Simulation summary

Zn2HgCd4S7 [Cm] / HSE06 / calculated largest E_g near the Fermi energy 1.994 eV / calculated electronic gap between occupied and empty levels 1.994 eV
AlGa6P6As [R3m], neutral phosphorus-on-gallium antisite (P_Ga) (site 5 of 6), 42-atom supercell / HSE06 / calculated largest E_g near the Fermi energy 0.646 eV / calculated electronic gap between occupied and empty levels 0.422 eV
Ga4Al2N5P [R3], O substituting for N (site 3 of 3), 1 in 10 / HSE06 / calculated largest E_g near the Fermi energy 1.401 eV / calculated electronic gap between occupied and empty levels 0.268 eV / total spin magnetic moment of the cell 1 Bohr magnetons / max. atomic spin moment m_s 0.137 Bohr magnetons
CdHg2ZnTe4 [P-42m], neutral Zn-on-Hg antisite, 32-atom cell / r²SCAN50 / calculated largest E_g near the Fermi energy 3.258 eV / calculated electronic gap between occupied and empty levels 3.258 eV
AgYBaTe3 [Cmcm], substitutional arsenic on the tellurium site (As_Te) (3-fold site), 1 out of 18 / LDA / calculated largest E_g near the Fermi energy 0.671 eV / calculated electronic gap between occupied and empty levels 0.000 eV
orthorhombic perovskite ScYO3 / r2SCAN / calculated largest E_g near the Fermi energy 5.061 eV / calculated electronic gap between occupied and empty levels 5.061 eV [measured: ScYO3 (phase not stated): band gap 5.8 eV (film, co-sputtered on Ge)]
NaSr2TlCl6 [R3], Ba substituting for Sr (site 2 of 2), 1 in 8 / PBEsol / calculated largest E_g near the Fermi energy 4.296 eV / calculated electronic gap between occupied and empty levels 4.296 eV
Cu2CdIn2Se5 [P1], neutral Se vacancy (site 5 of 5), 30-atom cell / LC-ωPBE / calculated largest E_g near the Fermi energy 5.605 eV / calculated electronic gap between occupied and empty levels 5.605 eV
α-V2O5 / HSE06 / calculated largest E_g near the Fermi energy 3.417 eV / calculated electronic gap between occupied and empty levels 3.417 eV [measured: band gap 2.35 eV]
Al3Ga4As7 [C2], neutral missing aluminum atom (v_Al) (site 2 of 2), 56-atom supercell / HSE06 / calculated largest E_g near the Fermi energy 1.668 eV / calculated electronic gap between occupied and empty levels 0.000 eV
AgAuGa2Se4 [I-4] / HSE12+SOC / calculated largest E_g near the Fermi energy 1.054 eV / calculated electronic gap between occupied and empty levels 1.054 eV
GaAl3Sb4 [P3m1], neutral Al-on-Sb antisite (site 4 of 4), 32-atom cell / r2SCAN / calculated largest E_g near the Fermi energy 0.338 eV / calculated electronic gap between occupied and empty levels 0.000 eV